Calculations on the etch step (*O)2SiF2 + SF4(g) → (*O)SiF3 + *OSF3 (SF4 breaking the Si-O back bond; once the site has reacted with 1 HF) on a-SiO₂ (4.1 OH/nm²) (at the Si that starts bonded to F at 1.57, F at 1.58, O at 1.59 and O at 1.61 Å, whose 1.61 Å bond breaks, 1.45 nm² cell) with r²SCAN+rVV10 (remark: one patch of a glass that a learned potential made; one site of one small amorphous model; the surface is metastable, as it has a lower form) yield a theoretical thin-slab bandgap (before the etch step, surface states included) of 6.33 eV and a theoretical thin-slab band gap including surface states with the products adsorbed of 5.40 eV.
Calculations on the etch step (*C)3Si• + HCl(g) → (*C)3SiCl + H(g) (the dangling bond taking Cl from HCl) on 4H-SiC(0001), with one H on each top Si atom (0.98 nm² cell) with r²SCAN+rVV10 (remark: on the hexagonally stacked one of this polytype's two terraces) yield a theoretical thin-slab bandgap (before the etch step, surface states included) of 1.74 eV, a theoretical Eg of the thin slab at the TS, surface states included of 1.46 eV and a theoretical band gap Eg of the thin slab after reaction (surface states included, any gas-phase product removed) of 2.82 eV.
With r²SCAN+rVV10, we obtain for the reaction NH2* + H2S → SH* + NH3 (surface group's replacement) on amorphous Si3N4 with 4.3 NH2 and 4.3 NH per nm² (1.16 nm² cell) (remark: its edge-sharing tetrahedra may be unusually reactive; one patch of a glass that a learned potential made) a theoretical thin-slab Eg including surface states after reaction and desorption of any gaseous byproduct of 3.85 eV.
With HSE06-D3(BJ)//r²SCAN+rVV10, we obtain for the etch step (*Si)2(*SiBr)SiBr + H2O(g) → (*Si)2(*SiBr)Si(OH) + HBr(g) (H2O replacing Br) on Si(100)-(2×1), with one Br on each dimer atom (1.18 nm² cell) (remark: its k-points omit Γ, so the gap may be too wide; the saddle covers only a later part of the step; the saddle may be that of another motion) a theoretical Eg of the thin slab at the TS, surface states included of 1.95 eV.